First-principles data

* MgPd2 (Pnma): DFT-r2SCAN plasma frequency ωp 4.7 eV, vF,rms 0.79 ×10⁶ m/s, electron–phonon coupling-weighted log-average phonon energy ħω_log 14 meV, root-mean-square phonon energy ħω_2 weighted by electron–phonon coupling 18 meV, λ⟨ω²⟩ 28 meV², phonon energy at which the cumulative electron-phonon coupling λ(ω) reaches half its total 14 meV
* NaPO3 (P-1): DFT-r2SCAN per-axis rms displacement of Na atoms from equilibrium at 0 K 0.066 Å, per-axis rms displacement of P atoms from equilibrium at 0 K 0.043 Å, per-axis rms displacement of O atoms from equilibrium at 0 K 0.063 Å
* Y2CS (R-3m): DFT-r2SCAN formation enthalpy -1.54 eV/atom
* Cr2VO5 (I41/amd): r2SCAN+U phonon cutoff frequency 885 cm⁻¹, DOS-weighted average phonon frequency ωav 407 cm⁻¹, Debye temperature θD from the average phonon frequency 782 K, width of the largest phonon bandgap 136 cm⁻¹, zero-point vibrational energy 75.8 meV per atom, specific heat at constant volume at 298 K 0.613 J g⁻¹ K⁻¹
* CaCrTi(PO4)3 (R3c): r2SCAN+U vib. free energy (50 K) 92 meV per atom, vib. free energy (100 K) 91 meV per atom, vib. free energy (200 K) 84 meV per atom, vib. free energy (298 K) 70 meV per atom, vib. free energy (600 K) -2 meV per atom, vib. free energy (1000 K) -149 meV per atom
* La2TiVO6 (P21/c), at 600 K: r2SCAN+U cutoff frequency for 50% of the phonon heat transport in 100 nm grains 59 cm⁻¹, cutoff frequency for 90% of the phonon heat transport in 100 nm grains 245 cm⁻¹
* BPS4 (I222): r2SCAN+rVV10 (remark: without LO-TO splitting) highest Γ-point phonon frequency 732 cm⁻¹
* antiperovskite Sr3PbO (Pm-3m), conduction electrons: HSE06+SOC peak relaxation-time-normalized power factor at 300 K 6.3 ×10¹⁰ W/(m K² s), peak relaxation-time-normalized power factor at 600 K 11 ×10¹⁰ W/(m K² s), peak relaxation-time-normalized power factor at 900 K 22 ×10¹⁰ W/(m K² s)